At the HISS level, the (112̄0) surface plane of hexagonal MgTi₅ (space group #187) (5.8 Å film) (remark: doubtful: it includes the strain energy of another functional's geometry) shows a surface energy γ of 1.8 J m-2.

At the optB86b-vdW+U+SOC level, the (010) surface plane of monoclinic Na₂UO₃ (space group #12) (5.1 Å film) (remark: doubtful: it includes the strain energy of another functional's geometry) shows a surface energy γ of 1.5 J m-2.

According to LDA, the (100) surface of Hf3Si2 (space group P4/mbm) (17.4 Å film) (remark: doubtful: it includes the strain energy of another functional's geometry) has a surface energy γ of 2.7 J m-2.

According to HISS, the (001) surface plane of monoclinic NaAlSe₂ (space group #12) (16.9 Å film) (remark: doubtful: it includes the strain energy of another functional's geometry) has a surface energy γ of 0.5 J m-2.

At the PET-OMAD-S (machine-learned potential) level, the (10-10) surface of Sn3BiTe4 (space group R-3m) (5.3 Å film) shows a surface energy γ of 0.3 J m-2.

According to r²SCAN+D3(BJ), the (112̄0) surface plane of rhombohedral Li₃CuCl₄ (space group #160) (9.5 Å film) has a surface energy γ of 0.3 J m-2.

At the SOGGA level, the (11-20) surface of HfTiN (space group P3m1) (9.3 Å film) (remark: doubtful: it includes the strain energy of another functional's geometry) shows a surface energy γ of 2.5 J m-2.

At the HSE12s+SOC level, the (110) surface plane of monoclinic strontium pyrotantalate (Sr₂Ta₂O₇) (space group #12) (11.2 Å film) (remark: doubtful: it includes the strain energy of another functional's geometry) shows a surface energy γ of 0.6 J m-2.

According to TM, the (110) surface of RuCuGa2 (space group P4/mmm) (4.4 Å film) (remark: doubtful: it includes the strain energy of another functional's geometry) has a surface energy γ of 1.7 J m-2.

According to PBEsol, the (0001) surface of YbHg3 (space group P63/mmc) (9.9 Å film) has a surface energy γ of 0.7 J m-2.

According to HSE06, the (112̄0) surface plane of rhombohedral Cd₂HgZn₂Se₅ (space group #160) (6.3 Å film) has a surface energy γ of 0.3 J m-2.

According to PBEsol, the (110) surface plane of cubic MgRhPdZn (space group #216) (4.3 Å film) has a surface energy γ of 1.6 J m-2.